First-principles data

A complex of a N atom occupying an O lattice site and a vacant O site in baddeleyite-type hafnium oxide (lowest-energy configuration for each charge state) was studied in r2SCAN (remark: its two charges lie on unlike sites or axes; not checked against measurements), where its charge-state transition level (0/−) referenced to the VBM equals 3.69 eV, its ∂(ε(0/-1) − E_VBM)/∂P equals 6 meV/GPa and its pressure coefficient of the energy separation from the (0/-1) level up to the CBM equals 0 meV/GPa. A Fe atom occupying a Si lattice site in 4H-silicon carbide (at the 2b Wyckoff position with 4 C nearest neighbours, average distance 1.89 Å) was studied in G0W0@r²SCAN + r²SCAN relaxation energies (remark: less sure for a partly filled d or f shell; the host's gap may be too narrow; not converged with the cell's size; not checked against measurements), where its charge-state transition level (+/0) referenced to the VBM equals 0.89 eV. Within HSE06, a vacant N site in β-silicon nitride [P63/m] (3-coordinate N site, mean N–Si bond length 1.74 Å, spin-only moments 1 μB (charge -2) and 0 μB (charge -3)) is found to have a charge-state transition level (2−/3−) referenced to the VBM of 5.39 eV and a charge-state transition level (2−/3−) under the CBM of 0.38 eV.